DFT results

Compound; Symmetry; Case; Functional; Remark; Result; lab value
beta-AgI; -; -; r2SCAN+rVV10; -; "u_rms of Ag along c at 298 K 0.282 Å; root-mean-square displacement of silver perpendicular to the c axis at 298 K 0.286 Å; u_rms of I along c at 298 K 0.232 Å; root-mean-square displacement of iodine perpendicular to the c axis at 298 K 0.236 Å"; -
Au₇P₁₀I; P3̄1m; -; DFT-r2SCAN; -; "average vibrational frequency of the gold atoms 76 cm-1; average vibrational frequency of the phosphorus atoms 344 cm-1; average vibrational frequency of the iodine atoms 60 cm-1"; -
Ba2Pb; Pnma; electrons; r2SCAN + SOC; The undoped crystal's own electrons and holes change the coefficient by 10 μV/K or more up to 10¹⁸ per cm³ at 300 K, up to 10¹⁹ at 600 K and up to 10²⁰ at 900 K, and the second set's often at heavier doping and lower temperature too. Those values hang on the gap, and on giving electrons and holes the same relaxation time. r2SCAN usually makes a gap too narrow. HSE06 gives these bands a gap of 0.28 eV; "peak thermoelectric power factor per relaxation time at 300 K for a thermopower magnitude of 100 μV/K or more 2.4 ×10¹⁰ W/(m K² s); peak thermoelectric power factor per relaxation time at 600 K for a thermopower magnitude of 100 μV/K or more 8.9 ×10¹⁰ W/(m K² s)"; -
Na₂S₅; Pnma; at a temperature of 300 K; DFT-r2SCAN; -; "phonon frequency at which cumulative κ_lat reaches 50% of the total 40 cm-1; phonon frequency at which cumulative κ_lat reaches 90% of the total 88 cm-1"; -
Rb₂(H₃PO₄)(SeO₄); Pc; negative charge carriers (e⁻); HSE06 + SOC; -; "S at carrier concentration 1e+18 cm⁻³ and T = 300 K -430 μV/K; S at carrier concentration 1e+19 cm⁻³ and T = 300 K -237 μV/K; S at carrier concentration 1e+20 cm⁻³ and T = 300 K -82 μV/K; S at carrier concentration 1e+21 cm⁻³ and T = 300 K -18 μV/K"; -
orthorhombic Y₂TiO₅; Pnma; negative charge carriers (e⁻); r2SCAN + SOC; -; "maximum S²σ/τ at 300 K 9.6 ×10¹⁰ W/(m K² s); maximum S²σ/τ at 600 K 15 ×10¹⁰ W/(m K² s); maximum S²σ/τ at 900 K 19 ×10¹⁰ W/(m K² s)"; -
BaScBSe₄; P2₁/m; -; DFT-HSE06; -; "clamped-ion dielectric permittivity ε(∞) 6.48; refraction index 2.55; birefringence magnitude 0.175; below-gap reflectance 0.190; electronic part of the polarisability (αel) 26.2 Å³ per formula unit"; -
Ca₂InVO₆; P2₁/c; -; DFT-r2SCAN; -; "Ca root mean square displacement (1D RMSD) at 0 K 0.050 Å; In root mean square displacement (1D RMSD) at 0 K 0.032 Å; V root mean square displacement (1D RMSD) at 0 K 0.039 Å; O root mean square displacement (1D RMSD) at 0 K 0.058 Å"; -
NaLa₂(CO₃)₃F; P6̄m2; -; DFT-r2SCAN; -; "Na root mean square displacement (1D RMSD) at 298 K 0.121 Å; La root mean square displacement (1D RMSD) at 298 K 0.075 Å; C root mean square displacement (1D RMSD) at 298 K 0.084 Å; O root mean square displacement (1D RMSD) at 298 K 0.107 Å; F root mean square displacement (1D RMSD) at 298 K 0.142 Å"; -
CoBPO₄(OH)₂; P3₁21; -; r2SCAN+U and HSE06; -; "clamped-ion dielectric permittivity ε(∞) 2.71; ionic dielectric constant ε_ion 3.63; refraction index 1.65; birefringence magnitude 0.035; below-gap reflectance 0.059; electronic part of the polarisability (αel) 8.85 Å³ per formula unit"; -
TeO3; Pnma; -; DFT-r2SCAN; -; "Te root mean square displacement (1D RMSD) at 0 K 0.026 Å; O root mean square displacement (1D RMSD) at 0 K 0.054 Å"; -
Ag₂SiS₃; P2₁/c; negative charge carriers (e⁻); HSE06 + SOC; -; "S at carrier concentration 1e+18 cm⁻³ and T = 300 K -326 μV/K; S at carrier concentration 1e+19 cm⁻³ and T = 300 K -146 μV/K; S at carrier concentration 1e+20 cm⁻³ and T = 300 K -40 μV/K"; -
La₂SiO₅; C2/c; at a temperature of 300 K; DFT-r2SCAN; -; "phonon frequency at which cumulative κ_lat reaches 50% of the total 37 cm-1; phonon frequency at which cumulative κ_lat reaches 90% of the total 262 cm-1"; -
ZrGeSe₃S; Cmc2₁; at a temperature of 300 K; r2SCAN+rVV10; -; "upper cut-off frequency enclosing 50% of the integrated spectral thermal conductivity κ(ω) for 100 nm grains 62 cm-1; upper cut-off frequency enclosing 90% of the integrated spectral thermal conductivity κ(ω) for 100 nm grains 125 cm-1"; -
Al2CO; I-42d; -; DFT-HSE06; -; "clamped-ion dielectric permittivity ε(∞) 4.94; refraction index 2.22; birefringence magnitude 0.039; below-gap reflectance 0.144; electronic part of the polarisability (αel) 6.06 Å³ per formula unit"; Al2CO (hexagonal, P63mc): refractive index = 2.16 (at 589 nm, along c)
Co₂FeSnO₆; R3; at a temperature of 600 K; r2SCAN+U; -; "phonon frequency at which cumulative κ_lat reaches 50% of the total 74 cm-1; phonon frequency at which cumulative κ_lat reaches 90% of the total 178 cm-1"; -
NiF₃; R3̄; at a temperature of 300 K; r2SCAN+U; -; "median phonon mean free path for heat conduction 39 nm; median vg of heat-carrying phonons 3.6 km s⁻¹; τ_median of heat-conducting phonons 11 ps"; -
Ag2GeP2; I-42d; electrons; r2SCAN + SOC; The undoped crystal's own electrons and holes change the coefficient by 10 μV/K or more up to 10¹⁹ per cm³ at 300 K, up to 10¹⁹ at 600 K and up to 10²⁰ at 900 K, and the second set's often at heavier doping and lower temperature too. Those values hang on the overlap, and on giving electrons and holes the same relaxation time. r2SCAN can close a real gap. HSE06 gives these bands a gap of 0.19 eV; "S at carrier concentration 1e+18 cm⁻³ and T = 600 K -13 μV/K; S at carrier concentration 1e+19 cm⁻³ and T = 600 K -53 μV/K; S at carrier concentration 1e+20 cm⁻³ and T = 600 K -72 μV/K"; -
TaMoC; P4/nmm; -; PBEsol + SOC; -; "ħω_p,a 6.0 eV; plasma frequency ωp along c 5.5 eV"; -
AgCrF₄; P2₁/c; -; r2SCAN+U; -; "avg. on-site spring constant k of Ag 58 N/m; avg. on-site spring constant k of Cr 436 N/m; avg. on-site spring constant k of F 133 N/m"; -
tetragonal YOF; -; hole carriers; r2SCAN + SOC; -; "maximum S²σ/τ at 300 K 49 ×10¹⁰ W/(m K² s); maximum S²σ/τ at 600 K 78 ×10¹⁰ W/(m K² s); maximum S²σ/τ at 900 K 92 ×10¹⁰ W/(m K² s)"; -
CuMgRhO₄; Imma; at a temperature of 300 K; DFT-r2SCAN; -; "phonon thermal conductivity 21 W m⁻¹ K⁻¹; phonon thermal conductivity of the isotopically pure crystal 21 W m⁻¹ K⁻¹; κ_lat (grain size 100 nm) 9.5 W m⁻¹ K⁻¹; thermal diffusivity of the lattice 7.2 mm²/s; isochoric volumetric heat capacity 2.93 MJ/(m³ K); anharmonic phonon linewidth as a percentage of phonon frequency (weighted by heat capacity) 1.2"; -
Ca5MgS6; C2/m; -; DFT-r2SCAN; -; static εr 12.6; -
InTaO₄; C2/m; -; DFT-r2SCAN; -; "clamped-ion dielectric permittivity ε(∞) 3.92; ionic dielectric constant ε_ion 10.5; refraction index 1.98; birefringence magnitude 0.095; below-gap reflectance 0.108; electronic part of the polarisability (αel) 10.1 Å³ per formula unit"; -
LaBiO₃; R3c; -; DFT-r2SCAN; -; "αe 2.76; electron-polaron binding energy Eb 175 meV; effective mass of the electron polaron 2.5 m_e; αh 4.23; hole polaron binding energy 275 meV; polaron-renormalized hole effective mass 9.7 m_e"; -
KBa₄Sb₃O; I4/mcm; -; HSE06 + SOC; -; undoped electrical conductivity over relaxation time at 900 K 0.0014 ×10¹⁸ per Ω m s; -
paracelsian-type SrGa₂Si₂O₈; -; at a temperature of 300 K; DFT-r2SCAN; -; "phonon thermal conductivity 3.0 W m⁻¹ K⁻¹; phonon thermal conductivity of the isotopically pure crystal 3.0 W m⁻¹ K⁻¹; κ_lat (grain size 100 nm) 2.1 W m⁻¹ K⁻¹; thermal diffusivity of the lattice 1.5 mm²/s; isochoric volumetric heat capacity 2.04 MJ/(m³ K); anharmonic phonon linewidth as a percentage of phonon frequency (weighted by heat capacity) 1.6"; -
YMnTeO6; C2/c; -; r2SCAN+U; -; "Te–O nearest-neighbor distance 1.89 Å; Mn–O nearest-neighbor distance 1.94 Å; Y–O nearest-neighbor distance 2.26 Å"; -
I-Cu₂WS₄; -; -; r2SCAN and r2SCAN+rVV10; signs depend on the cell's orientation; "linear electrooptic coefficient r41 (electronic only) -3.08 pm/V; linear electrooptic coefficient r63 (electronic only) -2.13 pm/V"; -
Mg₂GaSbO₆; R3; -; DFT-r2SCAN; signs depend on the cell's orientation; "electro-optic tensor element r13 -1.32 pm/V; electro-optic tensor element r33 0.40 pm/V; electro-optic tensor element r51 0.34 pm/V; electro-optic tensor element r11 -0.32 pm/V; electro-optic tensor element r22 -0.25 pm/V; electro-optic tensor element r41 0.13 pm/V"; -
CdZn₂Te₃; Cc; hole carriers; r2SCAN + SOC; -; "maximum S²σ/τ at 300 K 5.7 ×10¹⁰ W/(m K² s); maximum S²σ/τ at 600 K 16 ×10¹⁰ W/(m K² s); maximum S²σ/τ at 900 K 29 ×10¹⁰ W/(m K² s)"; -
Li₂GeO₃; Cmc2₁; hole carriers; HSE06 + SOC; -; "S at carrier concentration 1e+18 cm⁻³ and T = 300 K 767 μV/K; S at carrier concentration 1e+19 cm⁻³ and T = 300 K 569 μV/K; S at carrier concentration 1e+20 cm⁻³ and T = 300 K 373 μV/K; S at carrier concentration 1e+21 cm⁻³ and T = 300 K 193 μV/K"; -